DFT results

| crystal | space group | case | theory | ionization potential [eV] |
|---|---|---|---|---|
| BaPb2(CO3)2F2 | R-3m | (01-12) surface, terminated by F over PbO and C, from the bulk band edges | DFT-HSE06 | 7.03 |